Simulation summary

crystal  symmetry  theory  remark  result
monoclinic CdHg3Zn2Se6  Cm  HSE06  -  harmonic mean of the directional hole effective masses 0.144 m0; Hg2ZnSe3–Cd2ZnSe3 mixing energy (P3m1 endmembers as reference) 0.905 meV/atom
HfSeH2  R3m  r²SCAN  doubtful  harmonic mean of the directional hole effective masses 0.893 m0
tetragonal MgAg2SiSe4  I-42m  TM  doubtful  harmonic mean of the directional hole effective masses 0.823 m0
Ge5HfN8  R-3m  GLLB-SC  -  harmonic mean of the directional hole effective masses 0.479 m0
tetragonal ordered In0.8Ga0.2P  I-4  LDA  -  harmonic mean of the directional hole effective masses 0.126 m0; G_H 37.62 GPa; Young's modulus E in the Hill approximation 96.62 GPa; elastic stiffness constant C11 116.4 GPa; elastic stiffness constant C12 49.23 GPa
YInF6  Fm-3m  HSE06  doubtful  harmonic mean of the directional hole effective masses 3.957 m0
tetragonal Al2Se2Te  I41md  r²SCAN  -  harmonic mean of the directional hole effective masses 1.578 m0
monoclinic La2TlO4F  C2/m  mTASK  -  harmonic mean of the directional hole effective masses 1.509 m0